DFT results

## Q³ α-cristobalite SiO2(101) surface (4.9 SiOH nm⁻²), band of the O-H stretch of weakly hydrogen-bonded OH bonded to Mg and Si (one mode per cell) at the reacting site after the step Mg-O-H* + HfCl4 → Mg-O-HfCl3* + HCl (earlier: MgCp2 binds at O-H and loses Cp as CpH, then H2O replaces the grafted group's Cp with OH, releasing CpH), supercell cross-section 1.6 nm²
GGA-PBEsol results
remark: not checked against measurements; the product may have lower forms
out-of-plane IR intensity per cell: 420 km/mol